compound	case	functional	remark	result
OH-terminated amorphous SiO2 (4.1 OH nm⁻²)	trimethoxy(propyl)silane adsorbed, 1.45 nm² surface unit cell, gas-phase pressure of 10 Pa	transition-state theory on rev-vdW-DF2//r2SCAN+rVV10	not checked against measurements; one patch of a glass that a learned potential made; the slab has a lower form	log10 of the equilibrium fractional coverage of the molecular (non-dissociated) precursor state at 250 °C, ignoring its reactions -4.2
clean tungsten (110) surface	bis(tert-butylimido)bis(dimethylamido)molybdenum adsorbed, 1.48 nm² surface unit cell, gas-phase pressure of 10 Pa	transition-state theory on rev-vdW-DF2//r2SCAN+rVV10	this method missed its lab check on desorption	log10 of the equilibrium fractional coverage of the molecular (non-dissociated) precursor state at 250 °C, ignoring its reactions 0.0
clean molybdenum (110) surface	MoO2Cl2 adsorbed on a full inhibitor layer of butanoic acid (bound by nPrCOOH → C4H7O* + O* + ½ H2; 3.9 per nm²), 1.54 nm² surface unit cell, gas-phase pressure of 10 Pa	transition-state theory on r2SCAN+rVV10	not checked against measurements; it binds more strongly between the inhibitors; the inhibitors move aside, over an unknown barrier; with estimated vibrations	log10 of the equilibrium fractional coverage of the molecular (non-dissociated) precursor state at 400 °C, ignoring its reactions -4.2
bare Cu(111)	tetraisopropoxohafnium adsorbed on a full inhibitor layer of aniline (bound by aniline → C6H6N* + ½ H2; 5.4 per nm²), less one molecule per cell,, 1.48 nm² cell, gas at 10 Pa	transition-state theory on rev-vdW-DF2//r2SCAN+rVV10	not checked against measurements; with estimated vibrations	log10 of the equilibrium fractional coverage of the molecular (non-dissociated) precursor state at 250 °C, ignoring its reactions -9.3
bare TiN(100)	MoCl5 adsorbed on a full inhibitor layer of 1-hexyne (bound by BuCCH → C6H9* + ½ H2; 5.6 per nm²), less one molecule per cell,, 1.78 nm² cell, gas at 10 Pa	transition-state theory on optB88-vdW//r2SCAN+rVV10	not checked against measurements; the adsorbed precursor is ionized, so this holds only at about one per cell; with estimated vibrations	log10 of the equilibrium fractional coverage of the molecular (non-dissociated) precursor state at 400 °C, ignoring its reactions -1.9
β-Si3N4(0001) surface with OH and NH densities of 6.0 and 6.0 nm⁻², respectively	tetrakis(ethylmethylamido)hafnium adsorbed, 1.50 nm² surface unit cell, gas-phase pressure of 10 Pa	transition-state theory on HSE06-D3(BJ)//r2SCAN+rVV10	not checked against measurements; the slab has a lower form	log10 of the equilibrium fractional coverage of the molecular (non-dissociated) precursor state at 250 °C, ignoring its reactions -5.6
clean ruthenium (0001) surface	bis(2,4-dimethylpentadienyl)ruthenium adsorbed on a full inhibitor layer of (dimethylamino)trimethylsilane (bound by SiMe3(NMe2) → SiC5H14N* + ½ H2; 1.9 per nm²), less one molecule per cell,, 1.57 nm² surface unit cell, gas-phase pressure of 10 Pa	transition-state theory on rev-vdW-DF2//r2SCAN+rVV10	not checked against measurements; the inhibitors move aside, over an unknown barrier; with estimated vibrations	log10 of the equilibrium fractional coverage of the molecular (non-dissociated) precursor state at 250 °C, ignoring its reactions 0.0
OH-terminated amorphous Al2O3 (7.2 OH nm⁻²)	tetrakis(dimethylamido)hafnium adsorbed on a full inhibitor layer of acetylacetone (enol) (bound by Hacac + OH* → C5H7O2* + H2O; 3.6 per nm²), 1.11 nm² surface unit cell, gas-phase pressure of 10 Pa	transition-state theory on optB88-vdW//r2SCAN+rVV10	not checked against measurements; one patch of a glass that a learned potential made; the slab has a lower form; with estimated vibrations	log10 of the equilibrium fractional coverage of the molecular (non-dissociated) precursor state at 250 °C, ignoring its reactions -10.3
OH-terminated amorphous HfO2 (6.7 OH nm⁻²)	bis(cyclopentadienyl)dimethylhafnium adsorbed on a full inhibitor layer of acetylacetone (enol) (bound by Hacac + OH* → C5H7O2* + H2O; 3.3 per nm²), less one molecule per cell,, 1.19 nm² surface unit cell, gas-phase pressure of 10 Pa	transition-state theory on optB88-vdW//r2SCAN+rVV10	not checked against measurements; one patch of a glass that a learned potential made; with estimated vibrations	log10 of the equilibrium fractional coverage of the molecular (non-dissociated) precursor state at 250 °C, ignoring its reactions -7.1